* molybdenum monophosphide (MoP) in P-6m2, substrate-free layer, 1.13 nm thick, parallel to the (11-20) plane, 7 atomic layers thick, top surface covered by an ordered oxygen overlayer at 5.6 atoms nm⁻²: PBEsol on rescaled r2SCAN geometries (remark: not checked against measurements) surface binding energy per adsorbed O atom with respect to ½ O2 (negative if favourable, not ZPE-corrected) -3.39 eV
* niobium monophosphide (NbP) in I41md, substrate-free layer, 0.66 nm thick, parallel to the (112) plane, asymmetric slab of 6 atomic layers, ordered O adlayer (3.4 atoms/nm²) on the Nb-terminated top surface: PBEsol on rescaled r2SCAN geometries (remark: not checked against measurements) surface binding energy per adsorbed O atom with respect to ½ O2 (negative if favourable, not ZPE-corrected) -4.21 eV